BiAl31N32 [P-43m] | r²SCAN | volume: 10.7 Å³/atom
Al8FeSc2 [No. 123] | r²SCAN | net magnetic moment: 0.00 μB/atom
Mo2ZnO4 (011) [No. 46] | r²SCAN | surface energy: 1.97 J/m2
NiSO4 (nickel sulphate) [No. 63], (111) slab | r2SCAN+U+rVV10 | surface energy: 0.91 J/m2
SrBe3O4 [P-62c] | HSE | computed band gap: 5.72 eV
cubic bismuth pyrostannate | r2SCAN+rVV10 | volume: 13.6 Å³/atom
YSiI [P-3m1] | r2SCAN+rVV10 | shear modulus: 16 GPa | Young's modulus: 41 GPa
Li2BrCl [No. 166] | TDDFT on the F centre (PBE0, in an embedded cluster) | mean energy of the F centre's absorption band by TDDFT: 3.26 eV | photon energy of the lowest part of the F centre's band by TDDFT: 3.00 eV | splitting of the F centre's band by TDDFT: 0.40 eV
TaNb3In2C2 [P3m1], (01-11) surface | r2SCAN+rVV10 | surface energy: 2.28 J/m2
Cu3K2Ge5O14 [No. 2] | r2SCAN+U | formation energy: -1.69 eV/atom
Ru2Bi5O12 [No. 12], neutral O vacancy | r²SCAN | change of the net moment by a vacancy: 0.01 μB
Zr4CN3 [No. 166], compare: mixture | PBEsol against the same mixture relaxed again | energy in PBEsol above the mixture of its competing phases: 11 meV per atom